| Formula | Space group | Case | Theory | Remark | Result |
|---|---|---|---|---|---|
| CoPt | - | film, in (10-10) orientation,, approx. thickness 9 Å, Al instead of the outermost Pt | DFT (PBEsol) | - | mean nearest-neighbor separation 2.447 angstrom; thickness between the outermost atoms 7.364 angstrom; substituent–host NN distance in the slab 2.545 angstrom |
| BaCo2Si2 | I4/mmm | - | v2-sregTM | - | calculated Eg 0.0 eV |
| Ba5Sb4 | P21/c | - | r2SCAN+rVV10 | - | calculated largest energy gap near the Fermi level 0.494 eV; calculated occupied-unoccupied gap 0.494 eV |
| tetragonal AgAlCu2 | P4mm | neutral copper-site vacancy (9-fold site), 32-atom supercell, referenced to the pure elements | PBEsol+D3(BJ) | doubtful: it includes the strain energy of another functional's geometry | formation energy 1.2 eV |
| tetragonal Cs2Se4TlV(100) surface | I-42m | 8.4 Å thick layer | r2SCAN+D3(BJ) | - | calculated direct band gap 1.855 eV |
| Sc2InN3 | Pmmn | (100) surface, 9.6 Å film | DFT-LDA | - | ionisation energy 4.4 eV |
| MgRuGa | Amm2 | (100) surface, 14.7 Å film | DFT-LDA | - | density of states within about 0.2 eV of the Fermi energy 0.471 states/eV per atom |
| monoclinic ordered Si0.5Ge0.5(100) surface | C2 | H-terminated 12.3 Å slab | HSE06 hybrid DFT | - | ionisation energy 5.1 eV |
| hexagonal Al3Hf3Ni2Pd | P-62m | - | r2SCAN meta-GGA | - | cell parameter a 6.942 angstrom; cell length c 3.473 angstrom |
| Cd2Hg4STe5 | P3m1 | neutral S-on-Te antisite (site 5 of 5), 36-atom cell, from the pure elements | r2SCAN meta-GGA | - | formation energy 0.1 eV |
| orthorhombic Al3As4In3P2 | C222 | neutral arsenic-on-aluminum antisite (next to 4 As), 24-atom supercell, referenced to the pure elements | PET-OMAD-S+D3(BJ) (machine-learned potential) | - | formation energy 2.2 eV |
| trigonal CS7Zn8 | P3m1 | intermediate pair configuration | r2SCAN meta-GGA | - | cell parameter a 7.443 angstrom; cell length c 12.35 angstrom; shortest C···C pair distance d_min 5.292 angstrom |